PET-MAD-S 1.6+D3(BJ) (machine-learned potential) predicts that monoclinic ScInN2 [C2/m, No. 12] has a K0 of 199 GPa.
GGA-PBE predicts that an atomically thin sheet of Mo2S3Se (+1.5% uniaxial strain along a shortest lattice vector) has a conduction-band effective mass of 0.46 m_0.
Measurements on Sr2MnO4 (I4/mmm) find an ordered moment of 2.42 μB (K2NiF4 type, for Mn, along c, neutron diffraction). PBE+U gives Ruddlesden-Popper Sr2MnO4 a largest atomic spin magnetic moment of 2.555 Bohr magnetons.
r²SCAN predicts that tetragonal CsRbH2 [P4/mmm, No. 123] (remark: without LO-TO splitting) has a highest Γ-point phonon frequency of 737 1/cm.
GGA-PBE gives tetragonal BaSnZr2O6 [P4/mmm, No. 123] (remark: doubtful) a harmonic mean of the directional hole effective masses of 1.455 m_0.
GGA-PBE predicts that Ba2HfSnTe6 [P-3m1] (at 3 GPa) has an electronic density of states near the Fermi level (within about 0.2 eV) of 0.424 states/eV per atom.
PET-OMAD-S (machine-learned potential) predicts that trigonal HgZn2SeTe2 [P3m1, No. 156] has an elastic stiffness constant C44 of 16.53 GPa, a Poisson's ratio (Voigt–Reuss–Hill average) of 0.326, a longitudinal wave speed cL in a polycrystal of 3.377 km/s, a polycrystalline shear wave velocity of 1.717 km/s and a ΘD (elastic) of 188.2 K.
SCAN predicts that In2TeS [R-3m] (remark: doubtful: it includes the strain energy of another functional's geometry) has a ΔHf of -0.39 eV atom⁻¹.
GGA-PBE predicts that monoclinic Li4CuCoO4 [P2/m, No. 10] (-1% biaxial strain in the (001) plane) has a largest atomic spin magnetic moment of 0.963 Bohr magnetons, an energy difference ΔE with respect to the unstrained lattice of 1.629 meV per atom and a half-trace of the in-plane stress tensor (compression negative) of -2.389 GPa.
r²SCAN gives an atomically thin sheet of W2Mo2S5Se3 (+1.2% uniaxial strain in its plane, at right angles to a shortest lattice vector) a length of lattice vector a of 3.226 Å, a unit-cell parameter b of 11.33 Å, a mean NN distance of 2.439 Å, a thickness between the outermost atoms of 3.296 Å, a smallest first-neighbour distance of selenium of 2.523 Å and a distance from Se to its farthest first-shell neighbor of 2.545 Å.
HSE06@PBE predicts that tetragonal ZnHgI4 [P-4m2, No. 115] (-2.4% uniaxial strain along [100], other dimensions held) has a computed smallest valence-to-conduction band gap at the same k-point of 2.433 eV.
HSE06@PBE gives orthorhombic Mg2TlAlCl8 [Cmmm, No. 65] a computed smallest valence-to-conduction band gap at the same k-point of 4.916 eV.